{"compound": "cubic Sc2O3", "space_group": "Ia-3", "system": "Ni on Sc's site, on the 8a site with 6 O neighbours at a mean 2.12 Å, with the pure elements as reservoirs", "method": "rev-vdW-DF2 with HSE06 band edges", "remark": "not checked against measurements", "formation energy for EF in the middle of the band gap [eV]": 7.42, "lowest-formation-energy charge state at midgap [e]": -1}
{"compound": "α-alumina", "system": "nearest-neighbor Mg(Al)–C(Al) pair, charge +2, spin 1, about C1 symmetry, nucleus: O with 4 Al at 1.88 to 2.05 Å, 4.47 Å from the atom with the most spin", "method": "r2SCAN on HSE06 geometries", "¹⁷O CQ [MHz]": -1.65, "integrated spin magnetization in the atom's Voronoi volume [electrons]": 0.204}
{"compound": "Hf₀.₅Zr₀.₅O₂ + 12.5 at.% Ga (cation basis), orthorhombic Pbca, antipolar, with 3.12% of O sites empty to balance the dopant charge", "system": "polar-phase (001) in-plane lattice, ε∥ = -2%, this phase in its lowest-energy epitaxial orientation, single quasirandom Hf₁₄Zr₁₄Ga₄O₆₂ supercell", "method": "r2SCAN+rVV10", "V/N_cation [Å3]": 32.85, "σin-plane, mean (+ tensile, − compressive) [GPa]": 0.9}
{"compound": "H₂O₂* → OOH* + H* on Mo(110) precovered with 12.5 CO/nm²", "system": "surface cell area 1.12 nm²", "method": "RPBE//rev-vdW-DF2", "remark": "the barrier may be far too high, as the path may not begin at the reactant's lowest pose; only an estimate, as no saddle converged; a reactant or product has no intact minimum; the clean surface's value is doubtful", "ΔETS relative to the clean surface (gas-phase reference for both) [eV]": 1.93}
{"compound": "Ta₃N₅ in non-crystalline form", "system": "reaction Ta-N + HCl → Ta-Cl + H-N of one molecule with one Ta-N bond, one scissile bond of 2 Å selected for a low-lying transition state, with 5 N around the target Ta and 3 Ta around the leaving N, whose other bonds are at 113° and 137° to it", "method": "r2SCAN+rVV10", "remark": "this method missed its lab check on reaction energies; a learned potential made the glass; other bonds change too; the search is unsure in glasses with a metal; the molecule splits at another bond first; the attacked bond doesn't fully break", "energy of reaction from the separated gas molecule and glass, negative when energetically favored [eV]": -0.20}
{"compound": "hexagonal lanthanum oxide", "system": "nearest-neighbor N(O)–Al(La) pair, charge +2, spin 1/2, on the O site with 4 La at a mean 2.39 Å, about C1 symmetry, nucleus: N with 1 O at 1.37 Å, 1 Al at 1.94 Å and 2 La at 2.65 to 2.88 Å, part of the defect and with the most spin", "method": "DD-PBE0 on HSE06 geometries", "isotropic hyperfine parameter A_iso of ¹⁴N [MHz]": 25.7, "¹⁴N anisotropic hyperfine constant b (A∥ = a + 2b) [MHz]": 34.0, "e²Qq/h (¹⁴N) [MHz]": -6.15, "integrated spin magnetization in the atom's Voronoi volume [electrons]": 0.675}
{"compound": "a 2-atom Sb cluster on Ru(0001), with a quarter layer of O in hcp hollows (2×2)", "system": "lowest form found, unreacted with the surface", "method": "r2SCAN+rVV10", "remark": "this method missed its lab check; rests on an intact structure that is metastable against reacting with the surface; the slab's magnetism may be an artefact", "per-atom dissociation energy of the supported cluster into isolated adatoms [eV]": -0.14, "single-atom removal energy, referenced to an isolated adatom on the surface [eV]": -0.27, "binding energy per atom relative to free atoms (positive = bound) [eV]": 3.99}
{"compound": "initially bare InP(110), after adsorbing 16.3 O per nm²", "system": "reaction O(g) → O(surface), 1.47 nm² cell", "method": "rev-vdW-DF2//r2SCAN+rVV10", "remark": "r2SCAN+rVV10 missed its lab check on metals; a rebuilt layer, which a real surface needn't reach", "ΔEr averaged over coverage from 0 to this value [eV]": -6.01}